1. CaAgSeCl (R3̄m, No. 166): LDA (remark: doubtful: it relaxed to a cell whose proportions differ from the given one's by over 8%; without LO-TO splitting) top zone-centre optical mode 256 cm⁻¹
2. Mg₂Zn₄S₃Se₃ (P2/m, No. 10): PBEsol frequency of the lowest Γ-point optical mode (negative values denote imaginary frequencies) -125.0 cm⁻¹
3. B4 MgSe, +0.75% [112̄0] uniaxial strain: LDA E_strained − E_unstrained 0.184 meV per atom, uniaxial stress (tension positive) 0.313 GPa
4. LiZrRuSb (F4̄3m, No. 216): PBEsol volume per atom 16.2 Å3/atom
5. CdHg₄Se₄Te (I4̄m2, No. 119): r2SCAN frequency of the lowest Γ-point optical mode (negative values denote imaginary frequencies) 11.30 cm⁻¹
6. Zr₄P₃N (Pm3̄m, No. 221): PBEsol D_calc 5.918 g cm⁻³, nearest-neighbor distance averaged over all atoms 2.548 Å, a 5.097 Å, average nearest-neighbor distance around P (CN = 6) 2.548 Å, average nearest-neighbor distance around N (CN = 6) 2.548 Å
7. B₆PAs₃Sb₂ (P3m1, No. 156): LDA (remark: doubtful: it includes the strain energy of another functional's geometry) ΔH_f 0.13 eV per atom
8. double perovskite Cs₂NaScBr₆: MS-B86bl volume per atom 37.6 Å3/atom